{"compound": "CsRbTe", "space_group": "P4/nmm", "system": "+1.5% biaxial strain in the (001) plane", "method": "PBEsol+D3(BJ)-ATM", "remark": "without LO-TO splitting", "highest Γ-point phonon frequency [cm-1]": 90}
{"compound": "tetragonal strontium hafnate", "space_group": "I4/mcm", "system": "+3% (001) biaxial strain", "method": "PBEsol", "remark": "without LO-TO splitting", "highest Γ-point phonon frequency [cm-1]": 810}